Simulation summary

DFT (r2SCAN) predicts that the (100) surface of YbCoC2 in Amm2 (ending in half a plane of Yb over CoC2) has an out-of-plane displacement of outer ytterbium atoms (positive away from the slab centre) of -0.22 Å.
DFT (r2SCAN) gives a (2 1 1)-oriented A15 AuNb₃ surface (terminated by Nb over NbAu) an out-of-plane displacement of outer niobium atoms (positive away from the slab centre) of -0.31 Å.
DFT (r2SCAN) gives a (1 1 0)-oriented AlF₅Mg surface in No. 71 (terminated by half a plane of F over F and MgAlF₂) an out-of-plane displacement of outer fluorine atoms (positive away from the slab centre) of -0.33 Å.
DFT (r2SCAN) predicts that the (1 0 0) surface plane of TbCrO₄ (terbium chromate(V)) in No. 141 (terminated by O over TbCrO₂) has an out-of-plane displacement of outer oxygen atoms (positive away from the slab centre) of -0.02 Å.
r2SCAN+rVV10 gives a (0 1 0)-oriented As₄Ca₃In₂ surface in No. 58 (terminated by Ca over As) an out-of-plane displacement of outer calcium atoms (positive away from the slab centre) of -0.24 Å.
DFT (r2SCAN) predicts that a (1 0 3)-oriented As₂Cr₂Sr surface in No. 139 (terminated by Cr over As) has an out-of-plane displacement of outer chromium atoms (positive away from the slab centre) of -0.14 Å.
DFT (r2SCAN) gives a (1 1 1)-oriented TiW₃ surface in No. 225 (terminated by half a plane of Ti over W) an out-of-plane displacement of outer titanium atoms (positive away from the slab centre) of -0.21 Å.
DFT (r2SCAN) predicts that a (01-15)-oriented CuO₂Sm surface in No. 166 (terminated by half a plane of Cu over SmO₂) has an out-of-plane displacement of outer copper atoms (positive away from the slab centre) of -1.09 Å.
DFT (r2SCAN) gives a (11-20)-oriented ordered Ga₀.₅Al₀.₅F₃ surface in No. 148 (terminated by half a plane of F over half a plane of F and F) an out-of-plane displacement of outer fluorine atoms (positive away from the slab centre) of -0.22 Å.
r2SCAN+rVV10 predicts that a (0 0 1)-oriented Bi₄P₆Se₁₈ surface in No. 2 (terminated by Se over Se and 3 Se) has an out-of-plane displacement of outer selenium atoms (positive away from the slab centre) of 0.12 Å.
DFT (r2SCAN) predicts that the (0001) surface plane of silver subfluoride (Ag₂F) (terminated by half a plane of F over Ag) has an out-of-plane displacement of outer fluorine atoms (positive away from the slab centre) of -0.37 Å.
DFT (r2SCAN) predicts that a (1 1 1)-oriented L21 Au₂InTh surface (terminated by half a plane of In over Au) has an out-of-plane displacement of outer indium atoms (positive away from the slab centre) of -0.27 Å.
DFT (r2SCAN) predicts that the (1 0 1) surface plane of Bi₂B₈O₁₅ (bismuth octaborate) in No. 2 (terminated by B over half a plane of O, half a plane of B, half a plane of O, O and O) has an out-of-plane displacement of outer boron atoms (positive away from the slab centre) of -0.53 Å.
DFT (r2SCAN) predicts that a (01-12)-oriented Ir₃Sc₄Zn surface in No. 166 (terminated by half a plane of Ir over 2 Sc) has an out-of-plane displacement of outer iridium atoms (positive away from the slab centre) of -0.39 Å.
DFT (r2SCAN) gives the (001) surface of BaIrIn4 in Pmma (ending in Ba over 2 In) an out-of-plane displacement of outer barium atoms (positive away from the slab centre) of -0.06 Å.
DFT (r2SCAN) predicts that a (1 0 -1)-oriented GaLa₂Rh surface in No. 11 (terminated by 2 La over Rh) has an out-of-plane displacement of outer lanthanum atoms (positive away from the slab centre) of 0.01 Å.
r2SCAN+U+rVV10 predicts that the (1 0 0) surface plane of K₂CoCl₄ (dipotassium tetrachlorocobaltate) in No. 14 (terminated by K over Cl) has an out-of-plane displacement of outer potassium atoms (positive away from the slab centre) of -0.70 Å.
DFT (r2SCAN) gives a (1 0 1)-oriented Mo₂O₇Zn surface in No. 4 (terminated by O over O and Mo) an out-of-plane displacement of outer oxygen atoms (positive away from the slab centre) of -0.13 Å.
DFT (r2SCAN) predicts that a (1 0 1)-oriented AlHf₂Zr surface in No. 123 (terminated by half a plane of HfAl over HfZr) has an out-of-plane displacement of outer hafnium atoms (positive away from the slab centre) of -0.15 Å and an out-of-plane displacement of outer aluminum atoms (positive away from the slab centre) of -0.13 Å.
r2SCAN+rVV10 predicts that the (10-1) surface of Ba2GaSnAs in P21/m (ending in Sn over Ba) has an out-of-plane displacement of outer tin atoms (positive away from the slab centre) of -0.30 Å.
DFT (r2SCAN) predicts that a (1 3 0)-oriented Bi₂CuKS₄ surface in No. 36 (terminated by Cu over K) has an out-of-plane displacement of outer copper atoms (positive away from the slab centre) of -0.81 Å.
r2SCAN+rVV10 predicts that a (1 1 0)-oriented K₂Se₃Sn surface in No. 2 (terminated by K over Se) has an out-of-plane displacement of outer potassium atoms (positive away from the slab centre) of -0.26 Å.
DFT (r2SCAN) predicts that a (11-20)-oriented 2H-zinc(II) sulfide surface (terminated by ZnS over ZnS) has an out-of-plane displacement of outer zinc atoms (positive away from the slab centre) of -0.43 Å and an out-of-plane displacement of outer sulfur atoms (positive away from the slab centre) of 0.12 Å.
DFT (r2SCAN) predicts that the (1 0 0) surface plane of Rb₂BeF₄ (rubidium fluoroberyllate) in No. 62 (terminated by Rb over F) has an out-of-plane displacement of outer rubidium atoms (positive away from the slab centre) of -0.15 Å.